DFT results

[r2SCAN on HSE06 geometries] Si, Se_Si–Al_Si center, charge 0, spin 1/2, about C3v symmetry, nucleus: Si with 4 Si at 2.35 to 2.36 Å, 5.81 Å from the atom with the most spin, mean of 6 alike (remark: probably depends on the cell's size): net spin on the atom (in its Voronoi cell) = 0.009 electrons
[r2SCAN on HSE06 geometries] 4H-SiC (P63mc), Si on C's site next to Ti on Si's site, 4H polytype, charge +3, spin 1/2, on the quasi-cubic site of C and the quasi-cubic site of Si, about Cs symmetry, nucleus: Ti with 2 Si at 2.25 to 2.29 Å and 4 C at 2.33 to 2.63 Å, part of the defect and with the most spin (remark: the ground state is unsure): net spin on the atom (in its Voronoi cell) = 0.577 electrons